Computed values

* clean Ir(111), adsorbed product of the step MoCl5 → MoCl4* + Cl*, coverage = 0.98/nm2: r2SCAN on r2SCAN+rVV10 geometries (remark: the product may have lower forms) work function with the adsorbate 5.49 eV